Calculated properties

the Ni vacancy on Al/Ni-terminated D513 Ni2Al3(01-11) (ideal cut, lowest-energy termination) was studied in r²SCAN (remark: not checked against measurements; this ideal face wouldn't be stable in equilibrium), where its Vineyard attempt frequency along [100] equals 59 THz and its magnitude of the imaginary phonon frequency at the diffusion saddle point, along [100] equals 3.2 THz.
aqueous [Ru(HO2)2(H2O)4]²⁺ (octahedral, singlet, ligand bound by 2 O, protonated at O ×2; ligand, in any protonation state: peroxide) was studied in B3LYP-D4/C-PCM with 12 explicit outer waters, where its average distance between Ru and the ligand's coordinating O equals 1.832 angstrom, its mean bond length ⟨Ru–Ow⟩ equals 2.101 angstrom, its number of H-bonds donated to outer-shell waters equals 9 and its number of hydrogen bonds accepted from outer-sphere water molecules equals 2.
Within HISS, oxygen vacancy near the a-ZrO2/a-SiO2 interface (1.5 Å into the amorphous SiO2 from interface 1, total charge +1, reaction: H in the O vacancy → the vacancy + H on a nearby anion) (remark: one path at one site in one model; may include a change elsewhere in the stack; not checked against measurements) is found to have a ΔE‡ (forward) of 2.75 eV, a reverse activation energy of 0.51 eV and a reaction energy of 2.24 eV.
monoclinic (P21/c) ZrO2 with Nd on 12.5% of the cation sites and compensating vacancies on 3.12% of the O sites (stress-free, one quasi-random Zr28Nd4O62 cell) was studied in r2SCAN+rVV10 (remark: not checked against measurements), where its shortest cell edge in the pseudocubic setting equals 5.196 angstrom, its pseudocubic lattice parameter bpc, with apc ≤ bpc ≤ cpc equals 5.264 angstrom and its longest edge of the pseudocubic cell equals 5.343 angstrom.
Within HSE06 on r2SCAN+rVV10 geometries, a free-standing (112) slab of tetragonal (P42/nmc) Hf0.5Zr0.5O2 with 8 cation layers (indexed on a 3.6 × 3.6 × 5.2 Å cell, Hf and Zr in alternate planes, with 1 × (O replaced by 2 F) on each face per 37 Å² cell) (remark: not checked against measurements) is found to have an energy of the parent bulk crystal relative to the bulk monoclinic (P21/c) phase of 124.8 meV per cation.
[Al(NMe2)3]2 adsorbed on hydroxylated α-Al2O3(0001), with 15.3 bridging OH per nm² (coverage 0.73 per nm², intact) was studied in r2SCAN+rVV10 (remark: not checked against measurements), where its energy of adsorption, negative when adsorption is favorable equals -1.03 eV.
BaIn in Cmcm (r2SCAN structure, axes c < a < b) was studied in PBEsol, where its ρ₀λ product along a (constant mean free path approximation) equals 46.5 ×10⁻¹⁶ Ω m², its resistivity–mean free path product for transport along b, constant-λ approximation equals 54.7 ×10⁻¹⁶ Ω m², its product of bulk resistivity and electron mean free path for current along c, with constant mean free path equals 54.6 ×10⁻¹⁶ Ω m² and its ρλ product (constant mean free path, from the direction-averaged conductivity) equals 51.7 ×10⁻¹⁶ Ω m².
the ligand redistribution MoO2F2(g) + Al(CH3)3(g) → MoO2(CH3)F(g) + Al(CH3)2F(g) was studied in PBE0-D3(BJ)//ωB97X-D3(BJ) (remark: not checked against measurements), where its molar reaction enthalpy ΔrH at T = 298 K equals -76.0 kJ/mol.
Within LAK on r2SCAN geometries, a Ga atom (with a share of the trapped electrons; neighbours O at 1.88, 1.97, 1.98 and 1.99 Å; nearest metal Ga at 2.72 Å; 1.74 Å from the defect) at an O vacancy (charge 0; the missing O was bonded to 1 In and 2 Ga; nearest metals Ga at 1.6 Å, Ga at 1.7 Å, In at 2.2 Å, In at 3.3 Å and Ga at 3.5 Å) in a-InGaO (In:Ga = 1:2) (remark: such values missed their lab check; a learned potential made the glass) is found to have a ⁷¹Ga QCC (C_Q) of 23.7 MHz and a quadrupolar asymmetry parameter ηQ of 0.71.
the aqueous reaction H2O2 + Si(OH)(SiH3)2(SnH3) → H2O + Si(OH)(SiH3)(SnH3)(OSiH3) (undissociated molecules at 1 mol/L in pure water, no explicit solvent) was studied in LC-ωPBE-D3(BJ)/SMD//B3LYP-D4 (remark: checked against only a few measurements), where its change in Gibbs energy on reaction at 25 °C equals -503.5 kJ/mol.
Within PBEsol (partly with r2SCAN force constants) + T-matrix and Boltzmann transport, Fe on Si's site in 4H-SiC in P63mc (4H polytype, hexagonal (h) Si site, neutral, 1e20 defects/cm³, averaged over directions) (remark: the same calculation in r2SCAN missed its lab check; from a small supercell, whose images affect the defect strongly) is found to have a lattice thermal conductivity reduction at 300 K of 44 % and a Δ(1/κ) at 300 K of 1.9 m K/kW.
H in an interstitial site at the mixed dislocation with b = (1/2)⟨111⟩ and a 71° angle between line and Burgers vector in cubic molybdenum in Im-3m, cubic (Burgers vector 1/2⟨111⟩, line along ⟨111⟩, glide plane (110), one defect per 8.1 Å of line) was studied in PBEsol, where its nearest-neighbor distance of H in the bulk equals 1.82 angstrom and its net charge on the hydrogen atom from Löwdin population analysis, in the bulk equals -0.13 e.
Within PBEsol, S at the coincidence interface of Ir(111) with Si-terminated 3C-SiC(111) (one solute atom per 0.77 nm², matched at 4:3 surface cells, rotated by 30°, SiC strained by 1.9% and 1.9%) (remark: not checked against measurements; an idealized interface, with no sites tried inside the SiC) is found to have an E_seg at the most favorable segregation site, relative to a substitutional site in bulk Ir (negative if bound) of -0.98 eV.
The reaction Ru(PhEt)(Et-chd·H)* + H2 → RuH(PhEt)(Et-chd·H)* + H* (with that H on an atom that held the fragment) on Cu2O(100) with 5.6 bridging OH per nm² (a model of copper's native oxide), carrying the product of O-H* + Ru(PhEt)(Et-chd) → O-Ru(PhEt)(Et-chd·H)* (1.43 nm² cell) was studied in r2SCAN+rVV10 (remark: not checked against measurements; a product has no bond to the surface, and might desorb; other bonds change too), where its reaction energy with the products still adsorbed, referenced to the separated reactants equals -0.89 eV.
Within ωB97M-V//ωB97X-D3(BJ), the gas-phase dissociation ZnCpMe⁻ (rearranged) → ZnMe + Cp⁻ (remark: not checked against measurements; the ion is at best metastable) is found to have a dissociation energy at 0 K of 1.06 eV.
Within r2SCAN-D4/SMD//B3LYP-D4, the aqueous cleavage of the In-O bond of In(OH)F(H2O)-OIn(OH)2(H2O) (a cluster model of In2O3) by H2O2 (keeping its O-O bond) (3 further explicit waters, etchant at 1 mol/L, a path on which the metal first binds the new group) (remark: this method missed its lab check; the metal has fewer neighbors than in many solids, so may react far more easily than its film; the metal may hold too few waters; ωB97M-V's barriers on metals are below measured ones; forms with a further bridge, which can be much lower, were left out) is found to have a Gibbs free energy barrier at 25 °C (largest rise from the reactants or any preceding minimum) of 45.7 kJ/mol and a log10 k (Eyring, per bond, k in s⁻¹, 25 °C, 1 M etchant) of 4.8.